## low quartz (silicon dioxide), O_i-H_i complex, N↑ − N↓ equivalent to 1 μB at q = 0 and 0 μB at q = -1, higher-lying local minimum at q = 0
DD-r2SCAN results
remark: one vibration describes it poorly; such values missed their lab check
SHR in charge state 0, from the geometry of charge state -1: 65
effective vibrational energy ħΩ of the charge 0 state along the 0/-1 configuration coordinate: 34 meV
SHR in charge state -1, from the geometry of charge state 0: 68
effective vibrational energy ħΩ of the charge -1 state along the 0/-1 configuration coordinate: 43 meV

## monoclinic ZrO2 (P21/c), Rh on Zr's site, net spin 1 μB at charge -4 and 0 μB at charge -5, in a metastable form at charge -4
DD-r2SCAN results
remark: one charge is never the lowest (negative U); it has rearranged away from the named sites; a lower electronic state was found; one vibration describes it poorly; such values missed their lab check
SHR in charge state -4, from the geometry of charge state -5: 57
effective vibrational energy ħΩ of the charge -4 state along the -4/-5 configuration coordinate: 15 meV
SHR in charge state -5, from the geometry of charge state -4: 81
effective vibrational energy ħΩ of the charge -5 state along the -4/-5 configuration coordinate: 20 meV